Computed values

At the DFT (PBE) level, L10 FeNi in P4/mmm shows a formation energy per atom of -0.07 eV per atom. According to r2SCAN meta-GGA, Ra₂FeNbO₆ in R-3m has a formation energy per atom of -2.75 eV per atom. According to r2SCAN meta-GGA, Hf2SnC MAX phase in P63/mmc has a formation energy per atom of -0.83 eV per atom. According to r2SCAN meta-GGA, NiPdBi₂ in Pmma has a formation energy per atom of -0.13 eV per atom.